Simulation summary

NbV3Mo2Si2 (Pmm2), +1.5% uniaxial strain along [010], other dimensions held by HISS => theoretical band gap 0.0 eV
Cd3PbS3Se (P4/mmm) by LDA => near-Fermi-level density of states (DOS, window half-width ≈ 0.2 eV) 0.152 states/eV per atom
In3Ag2Co2Sb3 (P3m1), -3.6% uniaxial strain along [1-100] by HSEsol+SOC => atomic volume 20 Å3/atom
KRhF6 (R-3), +2% biaxial strain in the (10-10) plane, other dimensions held by LDA => magnetic moment per atom 0.2 μ_B/atom
CuAgCdGeSe₂Te₂ (P1, #1), [010] axis strained uniaxially by +1% by SCAN+rVV10 (remark: doubtful: the gap is so narrow that the bands may be crossed or inverted) => theoretical band gap 0.0 eV
Ba₂PtIrSb₂ (P6̄m2, #187) by PBEsol => near-Fermi-level density of states (DOS, window half-width ≈ 0.2 eV) 0.913 states/eV per atom, Voigt–Reuss–Hill shear modulus 22.17 GPa, modulus of elasticity (Hill average) 60.04 GPa, elastic stiffness coefficient c11 132.5 GPa, elastic stiffness coefficient c12 99.02 GPa, elastic stiffness coefficient c13 35.64 GPa
ordered Si₀.₅Ge₀.₅S₂ (I4̄, #82), biaxial ε_∥ = -1%, (100) plane by HSE06 (remark: doubtful) => orientationally averaged effective hole mass (harmonic average) 1.166 m_0
SnZn₃ (Pm3̄m, #221), with the lattice vectors of SnNi₃ by HSE06 => theoretical band gap 0.0 eV
SrPdNiAl₅ (Imm2, #44) by PET-OMat-S (machine-learned potential) (remark: without LO-TO splitting) => highest phonon wavenumber at q = 0 (without LO–TO splitting) 412 1/cm
CaIn₂GeO₆ (R3̄, #148) by PBEsol => wavenumber of the lowest-lying optical phonon at the Brillouin zone centre (negative if imaginary) 121.7 1/cm, average high-frequency dielectric constant 3.915, long-wavelength index of refraction (isotropic average) 1.979, birefringence n_∥ − n_⊥ relative to the optic axis -0.237
GeH₃Br (Cmc2₁, #36) by HSE06+D3 => wavenumber of the lowest-lying optical phonon at the Brillouin zone centre (negative if imaginary) 33.35 1/cm
Cd4S3Se (Pmc21) by r2SCAN => atomic volume 26 Å3/atom
Ru2In3Pb (Pmma) by HSE06 => theoretical band gap 0.0 eV
Fe5GaIn2 (P4/mmm), at 20 GPa by SevenNet-0 (machine-learned potential) (remark: doubtful: it relaxed to a cell whose proportions differ from the given one's by over 8%) => atomic volume 12 Å3/atom
Ba₂CuFeO₃S (P4/nmm, #129) by PBEsol+DMFT => theoretical band gap 2.3 eV
Ba₃Bi₂S₇ (I4/mmm, #139) by MACE-MPA-0 (machine-learned potential) => atomic volume 30 Å3/atom